Computed values

1. sinoite (Si2N2O), Ni incorporated on the Si sublattice, charge -2, spin 1, about C1 symmetry, nucleus: Ni with 1 O at 1.88 Å and 3 N at 1.93 to 1.96 Å, part of the defect and with the most spin: HSE06 (remark: transition-metal guests' couplings missed their lab check; much of the isotropic part may be the PAW potential's error; the orbital term is left out, and may be large) principal ⁶¹Ni hyperfine value (smallest in size) 30.7 MHz, principal ⁶¹Ni hyperfine value (middle in size) 43.2 MHz, principal ⁶¹Ni hyperfine value (largest in size) 68.4 MHz, core-polarization part of the isotropic ⁶¹Ni hyperfine coupling 83.4 MHz